crystal  case  functional  remark  reverse barrier [eV]
otherwise clean Si(001)-2×1 under +3.0% in-plane strain  reaction BH2* → BH* + H* (decomposition of an adsorbed fragment; the group's H moves to a surface Si atom that is three or more bonds from its site, and its B atom bonds to a surface Si atom that is two bonds from its site) at the two atoms of one dimer (Si-BH2 and Si-H), slab model with a 2.51 nm² lateral cell  rev-vdW-DF2//r2SCAN+rVV10  r2SCAN+rVV10 missed its lab check on barriers; a bare dimer is flat rather than buckled in some state; a spin crossing wasn't calculated; its electronic state is in doubt; on this stretched face a flat dimer may be lower; the surface rearranged as it relaxed  2.36